[GGA-PBEsol] orthorhombic Mn3Fe2Ge3 (space group No. 69): mean distance from Fe to its 8 nearest neighbours = 2.457 Å
[r²SCAN] monoclinic Ta6FeRu (space group No. 12): mean distance from Fe to its 8 nearest neighbours = 2.748 Å